{"compound": "orthorhombic BaMg5Cd2", "space_group": "Immm", "method": "r2SCAN", "volume [Å³/atom]": 27.2}
{"compound": "tetragonal MnCr3Ga4", "space_group": "P4/mmm", "method": "PBEsol", "volume [Å³/atom]": 13.1}
{"compound": "orthorhombic BaGa2Se2Te2", "space_group": "Cccm", "method": "PET-OMAD-S (machine-learned potential)", "volume [Å³/atom]": 31.5}
{"compound": "Tl4C2Te5Se", "space_group": "C2", "method": "PET-MAD-S 1.6 (machine-learned potential)", "volume [Å³/atom]": 31.9}
{"compound": "BaCaMnCoO5", "space_group": "I4/mmm", "system": "+1% uniaxial strain along [001]", "method": "PBEsol", "remark": "doubtful", "volume [Å³/atom]": 11.8}
{"compound": "orthorhombic ZrPd6Ga", "space_group": "Cmmm", "system": "P4/mmm-ordered", "method": "PET-OMat-S (machine-learned potential)", "volume [Å³/atom]": 15.7}
{"compound": "monoclinic MgHg2S2Se", "space_group": "C2", "method": "r2SCAN+rVV10", "volume [Å³/atom]": 23.5}
{"compound": "rhombohedral CdMg3Se2Te2", "space_group": "R3m", "method": "MACE-MPA-0 (machine-learned potential)", "volume [Å³/atom]": 31.4}
{"compound": "trigonal Mg2BeCd3Te6", "space_group": "P3m1", "method": "PET-OMat-S (machine-learned potential)", "volume [Å³/atom]": 33.5}
{"compound": "tetragonal Ag2AlO4", "space_group": "I41/a", "method": "MACE-MPA-0 (machine-learned potential)", "volume [Å³/atom]": 11.4}
{"compound": "hexagonal FeCoPt", "space_group": "P63/mmc", "system": "external pressure of 4.5 GPa", "method": "r2SCAN", "volume [Å³/atom]": 12.7}
{"compound": "TaV3Co4Ge4", "space_group": "Pm", "method": "r2SCAN", "volume [Å³/atom]": 12.9}